{"formula": "Ba2Rh3PdSb4", "sg": "C222, No. 21", "xc": "HSE12s", "density of states within about 0.4 eV of the Fermi level [states/eV per atom]": 0.428}